Computed values

| formula | symmetry | system | method | remark | result |
|---|---|---|---|---|---|
| SnInY | No. 156 | (11-20)-oriented surface, 11.4 Å thick film | DFT (PBEsol) | - | E_surf 0.56 J/m² |
| strontium digermanide | No. 62 | V_Ge⁰ defect (site 2 of 3), 24-site supercell | DFT (PBEsol) | doubtful: the moment doesn't fit the electron count, so bands are partly filled on this k-mesh | computed largest gap near E_F 0.203 eV; computed E_gap (HOMO-LUMO) 0.000 eV |
| 4Hb-tantalum diselenide | - | Ge_Se defect (site 1 of 2), 1 in every 24 substituted | SCAN+rVV10 | doubtful: it includes the strain energy of another functional's geometry | substitutional energy 2.10 eV |
| Mg₂SiTe₄ | No. 121 | Bi_Si defect, 1 in every 8 substituted | MS-B86bl | doubtful: it includes the strain energy of another functional's geometry | substitutional energy 0.91 eV |
| L12 Pd₃Mn | No. 221 | - | r2SCAN meta-GGA | doubtful: it includes the strain energy of another functional's geometry | formation energy from the elements -0.36 eV per atom |
| AlMnY₃S₇ | No. 173 | As_S defect (site 3 of 3), 1 in every 14 substituted | N12 | not the ground state; doubtful: the moment doesn't fit the electron count, so bands are partly filled on this k-mesh | M_tot per cell 8.502 μ_B; maximum site-projected spin moment 3.677 μ_B |
| ordered LaZr₀.₅Ti₀.₅Si | No. 115 | - | HSE06 hybrid DFT | - | computed band-gap energy 0.00 eV |
| In₂Ti₅ | No. 12 | Cd_In defect, 1 in every 8 substituted | r2SCAN meta-GGA | - | substitutional energy 0.75 eV |
| Hf₃O | No. 182 | (11-20)-oriented surface, 13.8 Å thick film | DFT (PBEsol) | - | E_surf 2.58 J/m² |
| InAuNi₂Sb | No. 156 | (11-20)-oriented surface, 4.2 Å thick film | DFT-LDA | doubtful | density of states within about 0.2 eV of the Fermi energy 0.848 states/eV per atom |
| Ni₅Sc₄Ca | No. 123 | (110)-oriented surface, 9.0 Å thick film | HSE06 hybrid DFT | - | computed band-gap energy 0.00 eV |
| CoUO₄ | No. 74 | - | r2SCAN meta-GGA | - | maximum site-projected spin moment 2.481 μ_B |